Calculated properties

BaSr2As2 [P-3m1], holes; HSE06+SOC; Seebeck coefficient at room temperature and a carrier concentration of 1e+18 cm⁻³: 681 μV K⁻¹; Seebeck coefficient at room temperature and a carrier concentration of 1e+19 cm⁻³: 483 μV K⁻¹; Seebeck coefficient at room temperature and a carrier concentration of 1e+20 cm⁻³: 294 μV K⁻¹; Seebeck coefficient at room temperature and a carrier concentration of 1e+21 cm⁻³: 127 μV K⁻¹
orthorhombic cesium tetrafluoroaurate (CsAuF₄) [Immm, orthorhombic], n-type carriers; r2SCAN+SOC; Seebeck coefficient at room temperature and a carrier concentration of 1e+18 cm⁻³: -735 μV K⁻¹; Seebeck coefficient at room temperature and a carrier concentration of 1e+19 cm⁻³: -536 μV K⁻¹; Seebeck coefficient at room temperature and a carrier concentration of 1e+20 cm⁻³: -337 μV K⁻¹; Seebeck coefficient at room temperature and a carrier concentration of 1e+21 cm⁻³: -134 μV K⁻¹
orthorhombic In₂SiF₆ [Fmmm, orthorhombic], free holes; r2SCAN+SOC; Seebeck coefficient at room temperature and a carrier concentration of 1e+18 cm⁻³: 531 μV K⁻¹; Seebeck coefficient at room temperature and a carrier concentration of 1e+19 cm⁻³: 334 μV K⁻¹; Seebeck coefficient at room temperature and a carrier concentration of 1e+20 cm⁻³: 147 μV K⁻¹; Seebeck coefficient at room temperature and a carrier concentration of 1e+21 cm⁻³: 34 μV K⁻¹
orthorhombic barium metaniobate [C222₁, orthorhombic], n-type carriers; HSE06+SOC; Seebeck coefficient at room temperature and a carrier concentration of 1e+18 cm⁻³: -688 μV K⁻¹; Seebeck coefficient at room temperature and a carrier concentration of 1e+19 cm⁻³: -489 μV K⁻¹; Seebeck coefficient at room temperature and a carrier concentration of 1e+20 cm⁻³: -292 μV K⁻¹; Seebeck coefficient at room temperature and a carrier concentration of 1e+21 cm⁻³: -100 μV K⁻¹
Li6Nb2O7 [P-1], holes; HSE06+SOC; Seebeck coefficient at room temperature and a carrier concentration of 1e+18 cm⁻³: 664 μV K⁻¹; Seebeck coefficient at room temperature and a carrier concentration of 1e+19 cm⁻³: 466 μV K⁻¹; Seebeck coefficient at room temperature and a carrier concentration of 1e+20 cm⁻³: 269 μV K⁻¹; Seebeck coefficient at room temperature and a carrier concentration of 1e+21 cm⁻³: 90 μV K⁻¹
monoclinic Nb₁₃CuO₃₃ [C2/m, monoclinic], n-type carriers; r2SCAN+SOC (remark: The undoped crystal's own electrons and holes change the coefficient by 10 μV/K or more up to 10¹⁸ per cm³ at 900 K, and the second set's often at heavier doping and lower temperature too. Those values hang on the gap, and on giving electrons and holes the same relaxation time. r2SCAN usually makes a gap too narrow. HSE06 gives these bands a gap of 1.96 eV); Seebeck coefficient at room temperature and a carrier concentration of 1e+18 cm⁻³: -520 μV K⁻¹; Seebeck coefficient at room temperature and a carrier concentration of 1e+19 cm⁻³: -321 μV K⁻¹; Seebeck coefficient at room temperature and a carrier concentration of 1e+20 cm⁻³: -121 μV K⁻¹; Seebeck coefficient at room temperature and a carrier concentration of 1e+21 cm⁻³: -26 μV K⁻¹
triclinic NbY₃O₇ [P1̄, triclinic], free holes; r2SCAN+SOC; Seebeck coefficient at room temperature and a carrier concentration of 1e+18 cm⁻³: 690 μV K⁻¹; Seebeck coefficient at room temperature and a carrier concentration of 1e+19 cm⁻³: 492 μV K⁻¹; Seebeck coefficient at room temperature and a carrier concentration of 1e+20 cm⁻³: 298 μV K⁻¹; Seebeck coefficient at room temperature and a carrier concentration of 1e+21 cm⁻³: 124 μV K⁻¹
cubic silver arsenate (Ag₃AsO₄) [P4̄3n, cubic], free holes; HSE06+SOC; Seebeck coefficient at room temperature and a carrier concentration of 1e+18 cm⁻³: 661 μV K⁻¹; Seebeck coefficient at room temperature and a carrier concentration of 1e+19 cm⁻³: 463 μV K⁻¹; Seebeck coefficient at room temperature and a carrier concentration of 1e+20 cm⁻³: 270 μV K⁻¹; Seebeck coefficient at room temperature and a carrier concentration of 1e+21 cm⁻³: 106 μV K⁻¹